Simulation summary

With r²SCAN with spin–orbit coupling, we obtain for BaRh₂B₂ (space group I4/mmm) (remark: The undoped crystal's own electrons and holes change the coefficient by 10 μV/K or more up to 10²¹ per cm³ at 300 K, up to 10²¹ at 600 K and up to 10²¹ at 900 K, and the second set's often at heavier doping and lower temperature too. Those values hang on the overlap, and on giving electrons and holes the same relaxation time. r2SCAN can close a real gap) an intrinsic a-axis conductivity per unit relaxation time (σa/τ) at T = 300 K of 240 ×10¹⁸ per Ω m s, an intrinsic a-axis conductivity per unit relaxation time (σa/τ) at T = 600 K of 240 ×10¹⁸ per Ω m s, an intrinsic a-axis conductivity per unit relaxation time (σa/τ) at T = 900 K of 250 ×10¹⁸ per Ω m s, a ratio of c-axis electrical conductivity to relaxation time at 300 K without doping of 110 ×10¹⁸ per Ω m s, a ratio of c-axis electrical conductivity to relaxation time at 600 K without doping of 110 ×10¹⁸ per Ω m s and a ratio of c-axis electrical conductivity to relaxation time at 900 K without doping of 110 ×10¹⁸ per Ω m s.